Simulation summary

When an ultrathin sheet of MoSe2 (-2.4% uniaxial strain in its plane, at right angles to a shortest lattice vector) is calculated with LDA, the ionization potential is 5.35 eV.

We ran LDA on an ultrathin sheet of Hg6Si2O7 (+1.2% uniaxial strain along a shortest lattice vector) and found that its ionization potential is 4.99 eV.

We ran HSEsol on an ultrathin sheet of GeSb2Se4 (remark: doubtful) and found that its ionization potential is 5.08 eV.

When an ultrathin sheet of Bi2PbSe4 (+3% uniaxial strain in its plane, at right angles to a shortest lattice vector) is calculated with SCAN, the ionization potential is 6.11 eV.

We ran PBEsol on an ultrathin sheet of HfSeTe (+4.8% biaxial strain in its plane) (remark: doubtful) and found that its ionization potential is 4.95 eV.

We ran HSE06 on an ultrathin sheet of Si3C5 (remark: doubtful) and found that its ionization potential is 5.46 eV.

We ran PBEsol on a sheet of O3Br and found that its ionization potential is 8.11 eV.

We ran RPBE on an ultrathin sheet of YOCl and found that its ionization potential is 7.49 eV.

When an ultrathin sheet of CrCoCl6 (+4% uniaxial strain along a shortest lattice vector, other dimensions held) is calculated with PBEsol, the ionization potential is 6.45 eV.

We ran HSE03 on an ultrathin sheet of Mn2AsPS6 (remark: doubtful) and found that its ionization potential is 5.35 eV.

When an ultrathin sheet of ordered W0.25Mo0.75S0.25Se1.75 (+1% biaxial strain in its plane) is calculated with HSE06@PBE (remark: doubtful), the ionization potential is 5.62 eV.

When an ultrathin sheet of VS2 (on the lattice of TaS2) is calculated with PBE, the ionization potential is 5.93 eV.

When an ultrathin sheet of Bi2SnTe4 is calculated with WC, the ionization potential is 5.10 eV.

When a sheet of ScTeCl (+1% uniaxial strain along a shortest lattice vector) is calculated with PW91, the ionization potential is 6.99 eV.

When an ultrathin sheet of ordered InSe0.75S0.25 (+1.6% biaxial strain in its plane) is calculated with PW91 (remark: doubtful), the ionization potential is 5.96 eV.

When an ultrathin sheet of Hf3S5Te (+6% biaxial strain in its plane) is calculated with r²SCAN (remark: doubtful), the ionization potential is 6.60 eV.

When an ultrathin sheet of GaS is calculated with WC, the ionization potential is 6.20 eV.

When an ultrathin sheet of PtHfSe2Te2 is calculated with LDA (remark: doubtful), the ionization potential is 4.99 eV.

We ran r²SCAN on an ultrathin sheet of ZrS2 (-0.75% biaxial strain in its plane) and found that its ionization potential is 6.75 eV.

We ran PBEsol on an ultrathin sheet of Sn2ZrS6 (+1% biaxial strain in its plane) and found that its ionization potential is 6.71 eV.

When an ultrathin sheet of NbSeSCl2 is calculated with PBEsol, the ionization potential is 5.22 eV.

We ran HSE03 on an ultrathin sheet of GeSb2S4 (remark: doubtful) and found that its ionization potential is 5.07 eV.

When an ultrathin sheet of AlBAs2 is calculated with PBEsol, the ionization potential is 5.15 eV.

When a sheet of Zr3Se5S is calculated with PBEsol, the ionization potential is 5.73 eV.

We ran PBEsol on an ultrathin sheet of WS2 (-2% biaxial strain in its plane) and found that its ionization potential is 5.66 eV.

We ran PBEsol on an ultrathin sheet of Pb2Hg3SiCl18 and found that its ionization potential is 7.43 eV.

We ran PBE on an ultrathin sheet of IrCoCl6 (+0.75% biaxial strain in its plane) and found that its ionization potential is 6.34 eV.

We ran PBEsol on an ultrathin sheet of ordered PbSn0.5Ge0.5S2 (remark: doubtful) and found that its ionization potential is 3.55 eV.

When an ultrathin sheet of ordered Ga2Se0.5S2.5 (on the lattice of Sc4SeS5) is calculated with PBE (remark: doubtful), the ionization potential is 5.97 eV.

We ran PBE on a sheet of ScSb3Se4Te2 (remark: doubtful) and found that its ionization potential is 5.12 eV.

When an ultrathin sheet of ordered HfPtSe1.5S2.5 is calculated with HSE06@PBE, the ionization potential is 6.10 eV.

When a sheet of Ga3Se2S is calculated with HSE06@PBE, the ionization potential is 6.43 eV.